* amorphous ZrO2 on amorphous Al2O3, Zr atom (bonded to 1 H at 1.97 Å and 6 O at 2.04 to 2.25 Å; bonded to the added H; 2.9 Å into the amorphous ZrO2 from the interface) at interstitial H (charge -1; 2.0 Å into the amorphous ZrO2 from the interface) in a stack: PBEsol ΔSCF on HSE06 geometries (remark: atoms' shifts narrowly missed their lab check; one small model of the interface) XPS binding-energy shift of Zr 3d from the same atom's defect-free value -0.25 eV, ΔEB^initial(Zr 3d) vs. the same atom without the defect -0.10 eV, core-hole screening contribution to the Zr 3d shift with respect to the same atom in the absence of the defect -0.15 eV